Relaxed structures from a DFT study of interstitial Zn at the P core of the Lomer edge dislocation in GaP (F-43m)

They can include metastable forms and reference structures, such as a clean host or a free molecule. Learned potentials proposed many of the starting structures, and made any amorphous part.

The defect in the dipole's cell (Ga280P280Zn, charge +1, net moment 1 μB), relaxed in r2SCAN:
561
Lattice="19.1433 -19.3605 -1.9294 19.1434 19.3605 1.9258 0 0 15.4207" pbc="T T T"
Ga 19.353 -17.087 -0.157
P 21.346 -15.77 -0.09
P 33.279 -4.856 -0.06
P 17.383 -15.896 0.006
Ga 19.666 -11.775 -0.009
Ga 23.519 -11.775 -0.011
Ga 15.915 -11.68 -0.001
Ga 12.15 -11.519 -0.003
P 21.599 -10.386 -0.007
P 25.509 -10.436 -0.008
P 10.21 -10.265 -0.004
P 14.081 -10.272 -0.003
P 17.824 -10.343 -0.004
Ga 8.286 -6.432 -0.009
Ga 12.123 -6.432 -0.009
Ga 15.872 -6.317 -0.004
Ga 19.589 -6.225 -0.006
Ga 23.442 -6.207 -0.006
Ga 31.273 -6.179 -0.033
Ga 27.364 -6.128 -0.009
P 10.204 -5.186 -0.021
P 6.459 -5.029 -0.009
P 13.95 -5.03 -0.008
P 17.652 -4.843 -0.006
P 21.461 -4.827 -0.006
P 25.343 -4.77 -0.006
P 29.328 -4.671 -0.012
Ga 8.998 -1.177 -0.03
Ga 11.418 -1.176 -0.032
Ga 5.33 -0.78 -0.003
Ga 15.091 -0.787 -0.012
Ga 1.472 -0.693 0.007
Ga 18.943 -0.714 -0.006
Ga 22.824 -0.67 -0.005
Ga 35.818 -0.702 0.013
Ga 26.773 -0.576 -0.005
Ga 31.888 -0.597 -0.004
P 35.356 -2.216 1.822
P 19.838 -17.98 1.923
Ga 17.605 -14.52 1.922
Ga 21.458 -14.498 1.922
P 23.456 -13.163 1.922
P 19.561 -13.142 1.922
P 15.849 -13.011 1.923
Ga 10.206 -8.976 1.923
Ga 14.07 -8.979 1.923
Ga 17.826 -9.003 1.923
Ga 21.599 -8.998 1.922
Ga 25.488 -9.011 1.921
Ga 29.339 -9.041 1.92
P 8.27 -7.714 1.923
P 12.142 -7.715 1.922
P 15.946 -7.632 1.923
P 19.687 -7.593 1.922
P 23.527 -7.61 1.922
P 27.414 -7.559 1.921
Ga 10.203 -3.93 1.908
Ga 6.555 -3.73 1.919
Ga 13.857 -3.73 1.923
Ga 17.463 -3.489 1.921
Ga 21.276 -3.454 1.922
Ga 33.34 -3.501 1.857
Ga 25.207 -3.373 1.922
Ga 29.311 -3.239 1.917
P 8.463 -2.454 1.885
P 11.947 -2.459 1.879
P 4.93 -2.111 1.933
P 15.49 -2.125 1.92
P 19.274 -2.063 1.922
P 23.13 -2.032 1.923
P 31.485 -1.965 1.909
P 27.13 -1.929 1.923
Ga 12.546 1.843 1.908
Ga 7.937 1.863 1.898
Ga 16.524 2.016 1.919
Ga 3.97 2.059 1.9
Ga 20.383 2.059 1.922
Ga 24.168 2.119 1.922
Ga 34.527 2.054 1.941
Ga 27.688 2.584 1.916
Ga 31.001 2.554 1.933
P 10.235 3.015 1.912
P 14.42 3.329 1.925
P 6.062 3.355 1.918
P 18.369 3.441 1.923
P 22.187 3.492 1.923
P 32.962 3.737 1.931
P 25.747 3.777 1.918
P 29.357 4.111 1.923
Ga 8.278 7.427 1.919
Ga 12.149 7.421 1.92
Ga 16.065 7.554 1.923
Ga 19.9 7.588 1.923
Ga 23.644 7.69 1.922
Ga 27.409 7.85 1.923
P 10.209 8.882 1.919
P 14.067 8.901 1.921
P 17.964 8.971 1.923
P 21.735 9.027 1.923
P 25.477 9.098 1.923
Ga 16.092 13.138 1.917
Ga 19.957 13.142 1.924
Ga 23.671 13.06 1.928
P 18.079 14.531 1.922
P 21.888 14.539 1.931
P 17.383 -15.896 3.839
Ga 15.915 -11.681 3.847
Ga 12.15 -11.52 3.849
P 14.081 -10.272 3.849
P 17.824 -10.343 3.85
Ga 15.874 -6.319 3.85
Ga 19.589 -6.226 3.85
Ga 23.441 -6.208 3.849
Ga 31.283 -6.161 3.849
Ga 27.365 -6.127 3.85
P 17.651 -4.842 3.85
P 21.459 -4.827 3.85
P 25.341 -4.771 3.849
P 33.285 -4.818 3.849
P 29.326 -4.667 3.849
Ga 35.348 -1.103 3.847
Ga 22.815 -0.67 3.85
Ga 26.759 -0.573 3.849
Ga 31.812 -0.616 3.849
Zn 37.336 -0.04 3.842
P 33.901 0.715 3.848
P 24.638 0.785 3.85
P 28.181 1.31 3.849
P 30.413 1.272 3.849
Ga 25.655 5.093 3.85
Ga 33.053 5.074 3.849
Ga 29.352 5.36 3.849
P 23.717 6.366 3.85
P 27.419 6.567 3.849
P 31.292 6.556 3.849
Ga 14.064 10.33 3.849
P 16.017 11.741 3.849
P 12.12 11.776 3.845
P 21.346 -15.77 3.934
Ga 19.666 -11.775 3.854
Ga 23.519 -11.775 3.855
P 21.599 -10.386 3.851
P 25.509 -10.436 3.851
P 10.21 -10.265 3.85
Ga 8.286 -6.43 3.851
Ga 12.12 -6.432 3.851
P 10.203 -5.178 3.851
P 6.456 -5.027 3.852
P 13.949 -5.031 3.85
Ga 8.95 -1.313 3.852
Ga 11.554 -1.303 3.851
Ga 5.512 -0.801 3.852
Ga 15.092 -0.797 3.85
Ga 1.788 -0.673 3.853
Ga 18.936 -0.716 3.85
P 7.601 0.547 3.852
P 12.96 0.523 3.851
P 3.788 0.704 3.852
P 16.883 0.672 3.85
P 20.756 0.714 3.85
Ga 10.225 4.475 3.851
Ga 6.191 4.737 3.851
Ga 14.265 4.717 3.851
Ga 18.161 4.808 3.851
Ga 21.972 4.852 3.85
P 8.271 5.989 3.851
P 12.177 5.979 3.851
P 16.152 6.158 3.851
P 20.013 6.221 3.851
Ga 17.953 10.361 3.851
Ga 21.726 10.366 3.851
Ga 25.481 10.39 3.85
P 23.604 11.74 3.851
P 19.861 11.774 3.851
Ga 18.208 15.906 3.859
Ga 22.062 15.906 3.86
P 20.24 17.358 3.889
Ga 19.353 -17.088 4.002
P 18.792 -18.631 5.748
Ga 17.588 -14.516 5.771
Ga 21.489 -14.451 5.844
P 19.557 -13.138 5.784
P 23.476 -13.136 5.807
P 15.842 -13.003 5.775
Ga 10.206 -8.976 5.778
Ga 14.07 -8.98 5.777
Ga 17.824 -9.002 5.776
Ga 21.598 -8.997 5.779
Ga 25.487 -9.011 5.781
Ga 29.339 -9.04 5.781
P 8.27 -7.714 5.78
P 12.141 -7.716 5.779
P 15.944 -7.63 5.777
P 19.686 -7.592 5.778
P 23.526 -7.609 5.778
P 27.413 -7.559 5.779
Ga 10.203 -3.93 5.795
Ga 6.555 -3.73 5.784
Ga 13.856 -3.73 5.778
Ga 17.462 -3.488 5.778
Ga 21.276 -3.453 5.777
Ga 33.341 -3.5 5.841
Ga 25.206 -3.372 5.776
Ga 29.312 -3.238 5.781
P 8.463 -2.455 5.819
P 11.946 -2.459 5.824
P 4.929 -2.112 5.77
P 15.49 -2.125 5.781
P 19.274 -2.063 5.778
P 23.13 -2.031 5.777
P 31.486 -1.964 5.788
P 27.131 -1.929 5.776
Ga 12.546 1.843 5.794
Ga 7.937 1.864 5.805
Ga 16.524 2.016 5.782
Ga 3.97 2.059 5.804
Ga 20.383 2.059 5.779
Ga 24.168 2.119 5.778
Ga 34.527 2.054 5.756
Ga 27.688 2.583 5.783
Ga 31.001 2.554 5.765
P 10.235 3.016 5.79
P 14.42 3.33 5.777
P 6.062 3.356 5.786
P 18.369 3.441 5.778
P 22.187 3.492 5.778
P 32.962 3.737 5.767
P 25.747 3.777 5.781
P 29.357 4.111 5.775
Ga 8.278 7.428 5.783
Ga 12.148 7.422 5.781
Ga 16.063 7.555 5.779
Ga 19.899 7.588 5.778
Ga 23.644 7.689 5.778
Ga 27.409 7.849 5.777
P 10.208 8.883 5.78
P 14.066 8.903 5.779
P 17.962 8.972 5.778
P 21.734 9.026 5.778
P 25.477 9.097 5.777
Ga 16.074 13.142 5.778
Ga 19.951 13.144 5.778
Ga 23.67 13.056 5.777
P 18.064 14.528 5.778
P 21.886 14.535 5.778
P 35.357 -2.214 5.874
Ga 19.172 -17.299 7.7
P 17.366 -15.871 7.703
P 21.198 -15.901 7.705
Ga 19.656 -11.767 7.707
Ga 23.524 -11.762 7.728
Ga 15.911 -11.679 7.705
Ga 12.149 -11.52 7.702
P 21.595 -10.383 7.708
P 25.512 -10.427 7.717
P 10.209 -10.265 7.705
P 14.078 -10.271 7.705
P 17.817 -10.336 7.707
Ga 8.286 -6.433 7.712
Ga 12.123 -6.434 7.71
Ga 15.871 -6.316 7.704
Ga 19.588 -6.223 7.705
Ga 23.442 -6.205 7.705
Ga 31.274 -6.177 7.731
Ga 27.366 -6.123 7.706
P 10.204 -5.187 7.724
P 6.459 -5.03 7.712
P 13.948 -5.03 7.709
P 17.65 -4.842 7.706
P 21.459 -4.826 7.705
P 25.343 -4.769 7.704
P 29.33 -4.668 7.709
Ga 8.998 -1.177 7.732
Ga 11.417 -1.175 7.735
Ga 5.329 -0.78 7.706
Ga 15.091 -0.788 7.712
Ga 1.472 -0.693 7.697
Ga 18.942 -0.714 7.707
Ga 22.824 -0.67 7.705
Ga 35.818 -0.701 7.684
Ga 26.773 -0.577 7.704
Ga 31.888 -0.597 7.702
P 7.437 0.528 7.707
P 12.99 0.519 7.711
P 3.534 0.685 7.702
P 16.892 0.668 7.707
P 20.765 0.713 7.705
P 24.65 0.785 7.705
P 34.023 0.773 7.706
P 28.223 1.292 7.703
P 30.463 1.288 7.703
Ga 10.224 4.477 7.722
Ga 6.188 4.738 7.72
Ga 14.265 4.716 7.708
Ga 18.161 4.808 7.706
Ga 21.972 4.851 7.706
Ga 25.653 5.095 7.708
Ga 33.052 5.072 7.694
Ga 29.353 5.36 7.702
P 8.27 5.989 7.714
P 12.177 5.98 7.71
P 16.152 6.158 7.705
P 20.013 6.221 7.705
P 23.717 6.367 7.706
P 27.419 6.567 7.704
P 31.292 6.556 7.7
Ga 14.064 10.331 7.709
Ga 17.953 10.361 7.706
Ga 21.726 10.366 7.704
Ga 25.481 10.389 7.704
P 16.017 11.742 7.708
P 23.604 11.74 7.703
P 12.12 11.776 7.713
P 19.861 11.774 7.704
Ga 18.209 15.906 7.696
Ga 22.063 15.906 7.696
P 20.24 17.357 7.668
P 33.28 -4.855 7.758
P 18.789 -18.643 9.633
Ga 17.589 -14.51 9.633
Ga 21.404 -14.544 9.632
P 23.416 -13.186 9.632
P 19.545 -13.137 9.633
P 15.837 -13.002 9.633
Ga 10.208 -8.978 9.635
Ga 14.07 -8.981 9.635
Ga 17.82 -8.996 9.633
Ga 21.595 -8.991 9.633
Ga 25.495 -8.995 9.634
Ga 29.338 -9.044 9.641
P 8.271 -7.718 9.639
P 12.143 -7.718 9.638
P 15.941 -7.628 9.634
P 19.684 -7.588 9.633
P 23.526 -7.605 9.633
P 27.421 -7.551 9.634
Ga 10.205 -3.889 9.639
Ga 6.569 -3.715 9.636
Ga 13.841 -3.718 9.636
Ga 17.464 -3.485 9.634
Ga 21.281 -3.452 9.633
Ga 25.216 -3.372 9.632
Ga 33.457 -3.392 9.635
Ga 29.337 -3.232 9.632
P 8.45 -2.435 9.64
P 11.961 -2.437 9.641
P 4.918 -2.121 9.632
P 15.494 -2.129 9.635
P 19.28 -2.065 9.633
P 23.138 -2.032 9.633
P 35.548 -2.044 9.631
P 27.145 -1.929 9.632
P 31.537 -1.939 9.636
Ga 7.867 1.844 9.64
Ga 12.553 1.841 9.639
Ga 3.891 2.026 9.637
Ga 16.528 2.015 9.635
Ga 20.386 2.058 9.633
Ga 24.171 2.117 9.633
Ga 34.529 2.111 9.631
Ga 27.698 2.572 9.632
Ga 30.999 2.568 9.631
P 10.212 2.993 9.636
P 5.999 3.34 9.635
P 14.425 3.331 9.634
P 18.373 3.441 9.633
P 22.19 3.491 9.633
P 25.755 3.769 9.633
P 32.944 3.762 9.63
P 29.35 4.116 9.631
Ga 8.275 7.429 9.642
Ga 12.149 7.422 9.638
Ga 16.065 7.554 9.634
Ga 19.9 7.588 9.633
Ga 23.644 7.69 9.633
Ga 27.409 7.849 9.631
P 10.208 8.883 9.639
P 14.067 8.902 9.636
P 17.964 8.971 9.633
P 21.734 9.027 9.632
P 25.477 9.098 9.632
Ga 16.093 13.138 9.639
Ga 19.956 13.142 9.632
Ga 23.671 13.059 9.627
P 18.079 14.531 9.634
P 21.889 14.539 9.625
Ga 23.523 -11.763 11.536
P 25.511 -10.429 11.548
Ga 19.172 -17.3 11.566
P 17.366 -15.871 11.562
P 21.197 -15.901 11.56
Ga 19.655 -11.766 11.558
Ga 15.912 -11.681 11.562
Ga 12.15 -11.522 11.565
P 21.595 -10.383 11.557
P 10.21 -10.267 11.563
P 14.08 -10.273 11.562
P 17.817 -10.336 11.56
Ga 8.29 -6.422 11.562
Ga 12.12 -6.424 11.562
Ga 15.871 -6.314 11.562
Ga 19.59 -6.222 11.561
Ga 23.445 -6.204 11.56
Ga 27.375 -6.121 11.561
Ga 31.309 -6.138 11.56
P 10.206 -5.172 11.562
P 6.458 -5.026 11.562
P 13.952 -5.029 11.562
P 17.653 -4.842 11.561
P 21.463 -4.826 11.561
P 25.35 -4.768 11.56
P 33.337 -4.785 11.56
P 29.344 -4.66 11.56
Ga 8.996 -1.185 11.561
Ga 11.416 -1.185 11.561
Ga 5.322 -0.783 11.562
Ga 15.089 -0.788 11.561
Ga 1.468 -0.709 11.562
Ga 18.944 -0.714 11.561
Ga 22.827 -0.67 11.56
Ga 35.867 -0.676 11.559
Ga 26.777 -0.577 11.56
Ga 31.912 -0.582 11.56
P 7.428 0.52 11.562
P 12.987 0.516 11.561
P 3.52 0.675 11.562
P 16.893 0.667 11.56
P 20.767 0.713 11.56
P 24.653 0.784 11.56
P 34.043 0.778 11.559
P 28.227 1.291 11.56
P 30.468 1.29 11.56
Ga 10.211 4.462 11.561
Ga 6.156 4.726 11.561
Ga 14.264 4.717 11.561
Ga 18.162 4.807 11.56
Ga 21.973 4.851 11.56
Ga 25.656 5.091 11.56
Ga 33.044 5.083 11.559
Ga 29.349 5.362 11.56
P 8.25 5.974 11.56
P 12.17 5.971 11.561
P 16.153 6.157 11.561
P 20.015 6.221 11.56
P 23.719 6.365 11.559
P 27.416 6.569 11.56
P 31.285 6.563 11.559
Ga 14.071 10.33 11.564
Ga 17.96 10.358 11.563
Ga 21.73 10.366 11.56
Ga 25.48 10.39 11.56
P 16.027 11.739 11.566
P 23.605 11.743 11.557
P 12.121 11.766 11.58
P 19.865 11.773 11.56
Ga 18.27 15.908 11.558
Ga 22.086 15.888 11.559
P 20.269 17.308 11.551
Ga 21.489 -14.451 13.421
P 18.792 -18.631 13.518
Ga 17.588 -14.517 13.495
P 19.556 -13.138 13.482
P 23.476 -13.137 13.458
P 15.842 -13.004 13.492
Ga 10.207 -8.976 13.489
Ga 14.072 -8.981 13.489
Ga 17.824 -9.001 13.49
Ga 21.599 -8.996 13.486
Ga 25.486 -9.012 13.483
Ga 29.336 -9.047 13.476
P 8.27 -7.717 13.485
P 12.143 -7.718 13.486
P 15.944 -7.63 13.489
P 19.687 -7.592 13.488
P 23.527 -7.609 13.486
P 27.414 -7.561 13.484
Ga 10.205 -3.889 13.483
Ga 6.569 -3.714 13.487
Ga 13.841 -3.718 13.486
Ga 17.464 -3.485 13.487
Ga 21.281 -3.452 13.488
Ga 25.216 -3.372 13.488
Ga 33.457 -3.392 13.485
Ga 29.337 -3.232 13.488
P 8.45 -2.435 13.483
P 11.961 -2.437 13.482
P 4.918 -2.121 13.492
P 15.495 -2.129 13.487
P 19.28 -2.064 13.488
P 23.138 -2.032 13.488
P 35.548 -2.044 13.487
P 27.145 -1.929 13.488
P 31.537 -1.939 13.484
Ga 7.867 1.844 13.483
Ga 12.553 1.841 13.483
Ga 3.891 2.026 13.487
Ga 16.529 2.015 13.486
Ga 20.387 2.059 13.488
Ga 24.171 2.118 13.488
Ga 34.529 2.111 13.487
Ga 27.698 2.572 13.487
Ga 30.999 2.568 13.489
P 10.212 2.992 13.486
P 5.999 3.34 13.488
P 14.425 3.331 13.488
P 18.373 3.441 13.488
P 22.19 3.492 13.488
P 25.755 3.77 13.487
P 32.944 3.762 13.489
P 29.35 4.116 13.488
Ga 8.271 7.423 13.482
Ga 12.149 7.418 13.485
Ga 16.067 7.551 13.489
Ga 19.903 7.587 13.488
Ga 23.644 7.689 13.487
Ga 27.408 7.85 13.489
P 10.203 8.87 13.486
P 14.069 8.897 13.488
P 17.967 8.968 13.489
P 21.736 9.027 13.487
P 25.475 9.098 13.488
Ga 16.107 13.148 13.489
Ga 19.962 13.142 13.488
Ga 23.679 13.055 13.488
P 18.087 14.536 13.488
P 21.896 14.53 13.488
P 7.437 0.528 15.416
P 12.99 0.519 15.411
P 3.534 0.685 15.422
P 16.892 0.668 15.415
P 20.765 0.714 15.415
P 24.65 0.785 15.416
P 34.023 0.773 15.412
P 28.223 1.292 15.416
P 30.463 1.288 15.416
Ga 10.224 4.475 15.401
Ga 6.187 4.736 15.404
Ga 14.265 4.715 15.415
Ga 18.162 4.807 15.416
Ga 21.973 4.851 15.416
Ga 25.653 5.095 15.412
Ga 33.052 5.071 15.425
Ga 29.353 5.36 15.418
P 8.268 5.985 15.41
P 12.178 5.977 15.413
P 16.153 6.156 15.417
P 20.015 6.221 15.417
P 23.716 6.368 15.414
P 27.418 6.568 15.416
P 31.293 6.556 15.419
Ga 14.069 10.328 15.412
Ga 17.96 10.358 15.415
Ga 21.73 10.366 15.416
Ga 25.479 10.39 15.416
P 16.026 11.738 15.411
P 23.605 11.743 15.419
P 12.119 11.764 15.397
P 19.865 11.773 15.416
Ga 18.27 15.908 15.419
Ga 22.086 15.888 15.418
P 20.269 17.308 15.425
